Computed values

Compound, Symmetry, System, Method, Remark, Lowest plasmon energy ħω_p (highest-conductivity or averaged polarization) [eV]
Ni₂SbTe₂, P6₃/mmc, -, "r2SCAN, for the best-conducting or the mean polarisation", above a zero of ε1 at 0.94 eV that is too damped to count, 17.91
KNa₂Bi₃ intermetallic, Pmmm, -, "r2SCAN+rVV10, for the best-conducting or the mean polarisation", -, 3.66
Sr₂InN (strontium indium nitride), Cmcm, -, "r2SCAN, for the best-conducting or the mean polarisation", -, 7.47
LiYSe (lithium yttrium selenide), R3̄m, -, "r2SCAN, for the best-conducting or the mean polarisation", -, 0.53
LiPtSb (lithium platinum antimonide), F4̄3m, -, "r2SCAN+rVV10, for the best-conducting or the mean polarisation", above a zero of ε1 at 2.98 eV that is too damped to count, 15.41
Sr₇Tl₆I₂ (strontium thallium iodide), I4/mmm, "wavelength: 633, thickness: 10", "r2SCAN+rVV10, for the best-conducting or the mean polarisation", -, 10.57
Li₆NiZn₂Si₃ (lithium nickel zinc silicide), Imm2, -, "r2SCAN, for the best-conducting or the mean polarisation", above a zero of ε1 at 1.60 eV that is too damped to count, 15.06
CaAuCd intermetallic, Pnma, -, "r2SCAN, for the best-conducting or the mean polarisation", -, 8.10
NbTe₃ (niobium telluride), P2₁/m, -, "r2SCAN+rVV10, for the best-conducting or the mean polarisation", -, 18.95
Pt₄Al₄Si₃ (platinum aluminum silicide), P4̄3m, -, "r2SCAN, for the best-conducting or the mean polarisation", above a zero of ε1 at 3.21 eV that is too damped to count, 18.21
CaAc₂Te₃ (calcium actinium telluride), Immm, -, "r2SCAN+rVV10, for the best-conducting or the mean polarisation", -, 1.77
LuNiIn₄ intermetallic, Cmcm, -, "r2SCAN, for the best-conducting or the mean polarisation", -, 12.41
PtSbTe, P2₁3, -, "r2SCAN, for the best-conducting or the mean polarisation", -, 18.35
Li₆HgBi intermetallic, R3̄m, "wavelength: 555, thickness: 10", "PBEsol, for the best-conducting or the mean polarisation", above a zero of ε1 at 1.72 eV that is too damped to count, 10.23
Mg₃NiPt₂Sn₃ intermetallic, P3m1, -, "r2SCAN, for the best-conducting or the mean polarisation", above a zero of ε1 at 2.99 eV that is too damped to count, 14.65
CaNiGa₂ intermetallic, Cmcm, -, "r2SCAN, for the best-conducting or the mean polarisation", above a zero of ε1 at 3.71 eV that is too damped to count, 13.06